Task: estimate the r2SCAN-D4//ωB97X-D3(BJ) result for the gas-phase dissociation W(CO)2 → W(CO) + CO (remark: not checked against measurements; a ground state's spin is unsure).
Answer: bond dissociation energy at 0 K 2.46 eV

Task: estimate the LAK on r2SCAN geometries result for an O atom (bonded to 3 In; 3.07 Å from the defect) at an O vacancy holding two H (charge 0; as two H on metals; the missing O was bonded to 4 In; nearest metals In at 1.9 Å, In at 2.4 Å, In at 2.6 Å, In at 3.5 Å and In at 3.6 Å) in amorphous oxide with a metal composition of In:Ga:Zn = 2:1:1 (remark: such values missed their lab check; a learned potential made the glass; includes a lasting rearrangement of the glass).
Answer: quadrupole coupling C_Q of ¹⁷O 3.99 MHz

Q: What does r2SCAN-D4//ωB97X-D3(BJ) give for the gas-phase dissociative electron attachment e⁻ + HfCp2Cl → HfCpCl + Cp⁻ (remark: not checked against measurements; a ground state's spin is unsure)?
A: The thermochemical threshold energy at 0 K is 2.80 eV.

Q: What does rev-vdW-DF2 give for SiHI* on Si-terminated TaSi2(10-12)?
A: The net Bader charge on the adsorbate is -0.44 e, the work function change on adsorption (one adsorbate per 1.53 nm²) is 0.03 eV and the highest harmonic wavenumber of the adsorbate is 1451 cm-1.

Q: What does r2SCAN+rVV10 give for the etch step CF4(g) → CF3 (on 1 O and 1 Ti) + F (on 1 Ti) (CF4 breaking its C-F bond) on clean (110) facet of rutile-structured TiO2 (lateral cell area of 1.15 nm²) (remark: not checked against measurements; sensitive to the slab's thickness)?
A: The adsorption energy before reaction (negative if bound) is -0.43 eV and the reaction energy (from the separated reactants to the product) is -1.80 eV.

Task: estimate the r2SCAN+rVV10 result for SiH2Cl2 adsorbed on the hydroxylated monoclinic ZrO2 (-111) surface (4.5 bridging OH/nm²) (associative (non-dissociative) adsorption at 0.75 nm⁻²) (remark: at best metastable, as a reacted form is lower in r2SCAN+rVV10; a bond of the surface opens).
Answer: deformation energy of the surface 1.29 eV, deformation energy of the adsorbate 2.53 eV, interaction energy of the deformed adsorbate and surface -5.67 eV, nonlocal dispersion term of the adsorption energy -0.39 eV, zero-point energy change on adsorption 0.06 eV and highest harmonic wavenumber of the adsorbate 1977 cm-1

Task: estimate the HSE06 ΔSCF on r2SCAN+rVV10 geometries result for a surface Ga atom (bonded to 3 O, and to N of the adsorbate; 1.1 Å below the adsorbate-free surface's top heavy atom) beside reacted SiH3(NiPr2) (split into C6H16NSi (on Ga and O) and H (on Zn)) on bare amorphous InGaZnO4 (coverage 0.86 per nm²) (remark: its lab check passed, but had no case like this; one small patch, and a learned potential made the glass; other products may be lower).
Answer: core-level Ga 2p3/2 binding-energy shift (relative to the substrate's own line) 1.01 eV

Q: What does RPBE//rev-vdW-DF2 give for cyclo-CH2CH2CH2CHCH adsorbed on the Ni/Si-terminated NiSi(111) surface (remark: the same calculation in rev-vdW-DF2 missed its lab check on binding energies)?
A: The harmonic free energy of adsorption at 10 Pa (200 °C) is 0.66 eV, the harmonic free energy of adsorption at 10 Pa (300 °C) is 0.95 eV and the harmonic free energy of adsorption at 10 Pa (400 °C) is 1.23 eV.